When RDP (space group No. 1) (gap: G0W0) is calculated with the Bethe-Salpeter equation (on r²SCAN's bands), the BSE-calculated electron–hole binding energy of the lowest-lying spin-singlet exciton is 1.442 eV, the first bright exciton energy above S_1 is 791 meV and the singlet–triplet exchange splitting of the lowest exciton is 194.2 meV.
We ran the Bethe-Salpeter equation (on r²SCAN's bands) on NaHgVO4 (space group No. 63) and found that its BSE-calculated electron–hole binding energy of the lowest-lying spin-singlet exciton is 1.088 eV and its singlet–triplet exchange splitting of the lowest exciton is 173.9 meV.
We ran the Bethe-Salpeter equation (on r²SCAN's bands) on Ba2TiOF6 (space group Cc) (gap: G0W0) and found that its BSE-calculated electron–hole binding energy of the lowest-lying spin-singlet exciton is 2.884 eV, its first bright exciton energy above S_1 is 1002 meV, its energy difference ΔE between the first non-dark singlet state and the lowest singlet state is 565 meV, its total oscillator strength of the lowest bright exciton is 0.39 per nm³, its f_osc (first bright exciton, optimal polarization) is 1.2 per nm³ and its singlet–triplet exchange splitting of the lowest exciton is 296.9 meV.
We ran the Bethe-Salpeter equation (on r²SCAN's bands) on ZnS2O4 (space group No. 15) (gap: G0W0) and found that its BSE-calculated electron–hole binding energy of the lowest-lying spin-singlet exciton is 0.507 eV, its first bright exciton energy above S_1 is 0.000 meV, its energy difference ΔE between the first non-dark singlet state and the lowest singlet state is 0.000 meV, its total oscillator strength of the lowest bright exciton is 2.41 per nm³, its f_osc (first bright exciton, optimal polarization) is 7.2 per nm³ and its singlet–triplet exchange splitting of the lowest exciton is 1084.3 meV.
We ran the Bethe-Salpeter equation (on r²SCAN's bands) on Li2GeSiO4 (space group No. 8) (gap: G0W0) and found that its BSE-calculated electron–hole binding energy of the lowest-lying spin-singlet exciton is 1.377 eV, its first bright exciton energy above S_1 is 0.000 meV, its energy difference ΔE between the first non-dark singlet state and the lowest singlet state is 0.000 meV, its total oscillator strength of the lowest bright exciton is 2.22 per nm³, its f_osc (first bright exciton, optimal polarization) is 6.7 per nm³ and its singlet–triplet exchange splitting of the lowest exciton is 1291.1 meV.
When potassium hexahydridoplatinate(IV) (space group No. 225) is calculated with the Bethe-Salpeter equation (on r²SCAN's bands), the BSE-calculated electron–hole binding energy of the lowest-lying spin-singlet exciton is 1.313 eV, the first bright exciton energy above S_1 is 531 meV, the total oscillator strength of the lowest bright exciton is 10.24 per nm³ and the singlet–triplet exchange splitting of the lowest exciton is 642.6 meV.
When Zr2HS3Br3 (space group No. 8) is calculated with the Bethe-Salpeter equation (on r²SCAN's bands), the BSE-calculated electron–hole binding energy of the lowest-lying spin-singlet exciton is 0.791 eV, the first bright exciton energy above S_1 is 48 meV, the total oscillator strength of the lowest bright exciton is 0.21 per nm³, the f_osc (first bright exciton, optimal polarization) is 0.6 per nm³ and the singlet–triplet exchange splitting of the lowest exciton is 125.4 meV.
When RbNaP2O6 (space group No. 1) is calculated with the Bethe-Salpeter equation (on r²SCAN's bands), the BSE-calculated electron–hole binding energy of the lowest-lying spin-singlet exciton is 1.425 eV, the first bright exciton energy above S_1 is 0.000 meV, the total oscillator strength of the lowest bright exciton is 0.15 per nm³ and the singlet–triplet exchange splitting of the lowest exciton is 274.6 meV.
We ran the Bethe-Salpeter equation (on r²SCAN's bands) on selenium(IV) oxide (space group No. 40) and found that its BSE-calculated electron–hole binding energy of the lowest-lying spin-singlet exciton is 1.146 eV, its first bright exciton energy above S_1 is 0.000 meV, its energy difference ΔE between the first non-dark singlet state and the lowest singlet state is 0.000 meV, its total oscillator strength of the lowest bright exciton is 3.60 per nm³, its f_osc (first bright exciton, optimal polarization) is 10.8 per nm³ and its singlet–triplet exchange splitting of the lowest exciton is 448.6 meV.
We ran the Bethe-Salpeter equation (on r²SCAN's bands) on cubic strontium dichloride and found that its BSE-calculated electron–hole binding energy of the lowest-lying spin-singlet exciton is 0.911 eV, its first bright exciton energy above S_1 is 510 meV, its total oscillator strength of the lowest bright exciton is 13.75 per nm³ and its singlet–triplet exchange splitting of the lowest exciton is 117.8 meV.
We ran the Bethe-Salpeter equation (on r²SCAN's bands) on cubic cesium lead trifluoride and found that its BSE-calculated electron–hole binding energy of the lowest-lying spin-singlet exciton is 0.419 eV, its first bright exciton energy above S_1 is 0.000 meV, its total oscillator strength of the lowest bright exciton is 2.44 per nm³, its f_osc (first bright exciton, optimal polarization) is 2.4 per nm³ and its singlet–triplet exchange splitting of the lowest exciton is 174.9 meV.
When Ba2PbO3 (space group No. 5) is calculated with the Bethe-Salpeter equation (on r²SCAN's bands), the BSE-calculated electron–hole binding energy of the lowest-lying spin-singlet exciton is 0.411 eV, the first bright exciton energy above S_1 is 0.000 meV, the total oscillator strength of the lowest bright exciton is 0.99 per nm³ and the f_osc (first bright exciton, optimal polarization) is 3.0 per nm³.